DFT results

* hexagonal Al1 Au1 Ca1 in P6̄2m, No. 189: DFT (PBEsol) elastic constant C33 121.9 GPa, elastic constant C44 42.68 GPa, Poisson's ratio (Hill average) 0.301, longitudinal speed of sound in a polycrystal 4.101 km/s, transverse speed of sound in a polycrystal 2.189 km/s, elastic Debye temperature 264.7 K
* monoclinic Co3 Ni8 in C2/m, No. 12: r2SCAN meta-GGA bulk modulus 220 GPa
* SrAgSi in I-4m2, neutral Sr vacancy (next to 8 Ag and 4 Si), 30-atom cell, from the pure elements: HSE06 hybrid DFT (remark: doubtful: it includes the strain energy of another functional's geometry) formation energy 2.83 eV
* Ni2AgSn4 in C2/m: SG4 density of states within about 0.4 eV of the Fermi level 0.378 states/eV per atom
* tetragonal PtS, substitutional In on the Pt site, 1 in 16: HSE06 hybrid DFT (remark: doubtful: it includes the strain energy of another functional's geometry) substitution energy 0.96 eV
* hexagonal C1 Mg1 Ti2 in P6₃/mmc, No. 194, neutral Ti vacancy defect, 32-atom cell, from the pure elements: DFT (PBEsol) formation energy 4.36 eV
* hexagonal Fe1 Pt5 (101̄0) surface in P6̄2m, No. 189, 12.4 Å film: HSE06 hybrid DFT net magnetic moment 0.97 μB/atom
* cubic Ge4 Si1 Ta3 in P4̄3m, No. 215: r2SCAN meta-GGA density of states within about 0.4 eV of the Fermi level 0.714 states/eV per atom
* α-GaN, substitutional Sc on the Ga site, 1 in 18: r2SCAN0 calculated widest gap near the Fermi level 4.297 eV, calculated gap between filled and empty levels 4.297 eV; vs observed: undoped GaN (wurtzite, P63mc): band gap = 3.4 eV (at Γ)
* As2 Hf1 Ni1, (001)-oriented film, about 13 Å thick (on the ordered crystal's own axes): optB86b-vdW density of states within about 0.2 eV of the Fermi level 0.574 states/eV per atom
* monoclinic Ge2 P1 Sc6 Te3 (010) surface in C2/m, No. 12, 5.9 Å film: HSE06 hybrid DFT (remark: doubtful: it includes the strain energy of another functional's geometry) surface energy 1.32 J/m2
* orthorhombic Ag7 Cu1 Rh6 in Amm2, No. 38: MACE-MPA-0 (machine-learned potential) shear modulus (Hill average) 47.61 GPa, Young's modulus (Hill average) 126.0 GPa, highest zone-centre vibration of the computed cell 175.8 cm⁻¹, energy of mixing from Rh3Cu4 and Rh3Ag4 in the I4/mmm structure 14.04 meV/atom, Poisson's ratio (Hill average) 0.323, longitudinal speed of sound in a polycrystal 4.125 km/s
* triclinic Cd1 P1 Sb1 Sn1 in P1, No. 1, substitutional Pb on the Sn site, 1 in 10: HSE06 hybrid DFT calculated widest gap near the Fermi level 0.526 eV, calculated gap between filled and empty levels 0.526 eV
* monoclinic Al1 Co3 Si5 in C2/c, No. 15: DFT (PBEsol) bulk modulus 180 GPa
* KLi2VO4 in I-42m: HSE06 hybrid DFT calculated band gap 5.58 eV
* VTlF2 in R-3m: CHGNet 0.3.0 (machine-learned potential) elastic constant C44 0.48 GPa, Poisson's ratio (Hill average) 0.355
* RhCu2 in P-3m1: HSEsol density of states within about 0.4 eV of the Fermi level 0.453 states/eV per atom
* tetragonal Ir4 Ru1 (110) surface in I4/m, No. 87, 4.3 Å film: optB88-vdW work function 5.25 eV
* monoclinic Mo1 Se4 Ti1 in C2/m, No. 12, freestanding sheet, 2 layers: r2SCAN+D3(BJ) cleavage energy 0.47 J/m2
* pyrochlore La₂Ir₂O₇, substitutional F on the O site (next to 4 La), 1 in 28: r2SCAN+D3(BJ) density of states within about 0.4 eV of the Fermi level 0.396 states/eV per atom
* orthorhombic Ge1 O4 Ti1 in Pmc2₁, No. 26, neutral Ti vacancy defect, 24-atom cell: HSE06 hybrid DFT calculated gap between filled and empty levels 2.231 eV, net spin moment of the cell 2 μB, largest spin moment on one atom 0.716 μB
* orthorhombic Al1 As1 Ga1 N1 in P222₁, No. 17: MS-PBEl density of states within about 0.4 eV of the Fermi level 0.158 states/eV per atom
* Ru3Rh2Co5 in P3m1, Au substituting for Co (site 3 of 5), 20% Au: r2SCAN meta-GGA lattice constant a 2.665 Å, lattice constant c 21.31 Å, mean distance from the doped site to its 12 nearest neighbours 2.795 Å, change in volume per atom 6.114 %
* Hf2CN in I41/amd, (101) surface, 8.1 Å film: rMS-RPBEl (remark: doubtful: it includes the strain energy of another functional's geometry) surface energy 2.18 J/m2